| Crystal | Space group | Theory | Permittivity at 633 nm (ε1) | Permittivity at 633 nm (ε2) |
|---|---|---|---|---|
| V<sub>5</sub>GeB<sub>2</sub> | I4/mcm, No. 140 | r²SCAN | 0.79 | 22 |
| AuNb<sub>3</sub>Ta<sub>2</sub> | P4/mmm, No. 123 | r²SCAN | -5.5 | 19 |
| Au<sub>2</sub>CuPd<sub>2</sub> | C2/m, No. 12 | r²SCAN | -8.2 | 17 |
| Sn (elemental tin) | P6/mmm, No. 191 | r²SCAN | -35 | 38 |